First-principles data

NbO5P (Pnma) by HSE → computed energy gap 4.85 eV
Chevrel-phase Mo6S8Th by HSE → computed energy gap 1.40 eV
Ti4AuSiC2 (P-6m2) by r²SCAN → computed energy gap 0.00 eV
C10H10Cl2N2OS (P-1) by HSE → computed energy gap 3.62 eV
RbHgCdBr5 (C2/c) by r²SCAN+rVV10 → computed energy gap 2.32 eV
CoFe4V (P4/mmm) by HSE → computed energy gap 0.00 eV
AgO8V3 (C2/m) by r²SCAN → computed energy gap 0.43 eV
CePt2Ge2 (P4/nmm) by HSE → computed energy gap 0.00 eV
AlBi3S6 (Cmc2_1) by HSE → computed energy gap 2.23 eV
Bi12FeO20 (I222) by HSE → computed energy gap 1.82 eV
InSbTe3 (R3m) by GW (G0W0 from HSE06) → computed energy gap 0.33 eV
Pb5PoS4 (Immm) by r²SCAN+rVV10 → computed energy gap 0.07 eV
Ag2Mg(SeO3)2 (C2/m) by r²SCAN → computed energy gap 2.65 eV
ordered In0.5Ga0.5MoO4 (P-3m1) by HSE → computed energy gap 4.10 eV
Cu6MnO8 (Fm-3m) by HSE → computed energy gap 0.00 eV
Tl3MnCl6 (P-1) by HSE → computed energy gap 0.90 eV
Cs2TeF7 (C2/c) by r²SCAN → computed energy gap 0.68 eV
AuNb2Ta (P4mm) by r²SCAN → computed energy gap 0.00 eV
Cr3Na4Se8V (R-3m) by HSE → computed energy gap 1.19 eV
Fe2O24P6SnTi3 (P1) by HSE → computed energy gap 1.41 eV
AlAs3In2 (I-4m2) by HSE → computed energy gap 1.13 eV
Hf3O8Sr2 (C2/m) by GW (G0W0 from r²SCAN) → computed energy gap 6.75 eV
As2Cs2Ga2O (C2/m) by HSE → computed energy gap 1.70 eV
B3Ca4LaO10 (Cm) by HSE → computed energy gap 6.06 eV
IrNaO6Sr3 (R-3c) by HSE → computed energy gap 1.36 eV
Ag3CaF12Li4 (Im-3) by r²SCAN → computed energy gap 1.39 eV
zinc-blende MnS by HSE → computed energy gap 3.36 eV
Mg2O4Ti (C2) by HSE → computed energy gap 5.08 eV
MnAl2Si (P63/mmc) by HSE → computed energy gap 0.00 eV
Ni5SZn (P4/mmm) by HSE → computed energy gap 0.00 eV
TlCmS2 (R-3m) by HSE → computed energy gap 2.28 eV
Ni6P4Y (P-6m2) by r²SCAN → computed energy gap 0.00 eV